1. Fe9Ta2Hf in R-3m, #166: r2SCAN resistivity times mean free path along worst axis 28.4 ×10⁻¹⁶ Ω m², spin polarisation of current -8 %
2. C40H34N4 in P-1, #2: r²SCAN+rVV10 energy above hull 186 meV/atom, cohesive energy 5.20 eV/atom, density 1.36 g/cm³
3. OsCl2F2 in Cmmm, #65: r²SCAN+rVV10 sizes of spin moments (with spin-orbit coupling, Os) 0.86 μB, sizes of spin moments (with spin-orbit coupling, F) 0.16 μB
4. LaCa5Te6 in C2/m, #12: r²SCAN+rVV10 states at Fermi level with spin-orbit coupling 0.24 per eV per atom
5. HfK2I2Br4 in I4/mmm, #139: r²SCAN+rVV10 shifted to the HSE06 gap refractive index at long wavelengths 1.95, electronic permittivity 3.79, refractive index at 589 nm 2.03, birefringence at long wavelengths 0.041, birefringence at 589 nm 0.052, Abbe number 16
6. AuPd5H4 in C2/m, #12: r2SCAN states at the Fermi level 0.23 per eV per atom
7. Ta5Mo4Zn in P4/mmm: r2SCAN reflectance (450 nm) 52 %, reflectance (550 nm) 56 %, reflectance (633 nm) 57 %, reflectance (650 nm) 57 %
8. GaNi2Mg3 in Fd-3m, #227: r2SCAN states at the Fermi level per eV per atom of its element (Ni 3d) 0.57, states at the Fermi level per eV per atom of its element (Ga 4s) 0.071, states at the Fermi level per eV per atom of its element (Ga 4p) 0.42
9. IrRbTe2 in R-3m, #166: r²SCAN+rVV10 shifted to the HSE06 gap calculated onset above band gap 0.10 eV, onset of direct absorption at 10 per μm 1.98 eV, direct absorption at 589 nm 18 per μm, efficiency of an ideal solar cell 0.5 μm thick by direct absorption 26.9 %
10. Zn2PdMg3 in P4/mmm, #123: r2SCAN colour CIELAB (L*) 92, colour CIELAB (a*) 4, colour CIELAB (b*) 2, colour CIELAB (C*) 4
11. InAuBa2 in P21/m, #11: r2SCAN width of hyperbolic range 0.00 eV, mean interband ε2 from 800 to 2500 nm 29
12. PdMg6Sb2 in P-62m, #189: r2SCAN colour CIELAB (L*) 76, colour CIELAB (a*) 1, colour CIELAB (b*) 1, colour CIELAB (C*) 2
13. Y8GeSe3S4 in R-3m: r2SCAN plasma frequency 3.64 eV, rms Fermi velocity 5.61 ×10⁵ m/s, resistivity times mean free path 22.6 ×10⁻¹⁶ Ω m², lowest plasma frequency 3.32 eV, highest plasma frequency 3.78 eV, resistivity times mean free path along best axis 20.9 ×10⁻¹⁶ Ω m²
14. IrRuNbMg in F-43m, #216: r2SCAN states at Fermi level with spin-orbit coupling 0.002 per eV per atom, cohesive energy with spin-orbit coupling 5.67 eV/atom
15. GaRhCa2 in P21/m, #11: r2SCAN plasma frequency 3.53 eV, rms Fermi velocity 4.90 ×10⁵ m/s, resistivity times mean free path 21.3 ×10⁻¹⁶ Ω m², lowest plasma frequency 2.04 eV, highest plasma frequency 4.53 eV, resistivity times mean free path along best axis 13.4 ×10⁻¹⁶ Ω m²
16. C5H6Br2S5 in P-1, #2: r²SCAN + spin-orbit coupling valence spin splitting 0.00 meV, valence spin splitting coefficient α 0.00 eV Å, conduction spin splitting 0.00 meV, conduction spin splitting coefficient α 0.00 eV Å